Simulation summary

Q: What does r²SCAN+rVV10 give for a neutral Hg vacancy defect (Vac$_{\mathrm{Hg}}$) in tetragonal SnHg$_2$SiAs$_4$ in No. 82 (under Hg-rich growth conditions, 2a site at x = 0, y = 0, z = 0)?
A: The formation energy before relaxation is 2.23 eV and the variation of the total magnetic moment is 0.0 μ_B.

Task: estimate the PBE0 result for a Ca–Ti defect pair (Ca$_{\mathrm{Zr}}$–Ti$_{\mathrm{Zr}}$) in monoclinic zirconium(IV) oxide.
Answer: (2-/3-) level relative to the valence band maximum 4.69 eV